Simulation summary

Q: What does DFT-HSE06 give for a Si dangling bond (backed by two Si and one Ge) near the interface of SiO2 on Si0.5Ge0.5(001) strained to Si (0.8 Å into the Si0.5Ge0.5 from interface 2) (remark: one site in one model; this method failed its lab check on Si and SiC)?
A: The E(0/-1) − E$_V$, with E$_V$ of Si$_{0.5}$Ge$_{0.5}$ is 0.41 eV, the E$_c$ − E(0/-1), Si$_{0.5}$Ge$_{0.5}$ is 0.32 eV, the (0/-1) charge transition level above the VBM of amorphous SiO$_2$ is 5.09 eV and the E$_c$ − E(0/-1), amorphous SiO$_2$ is 2.38 eV.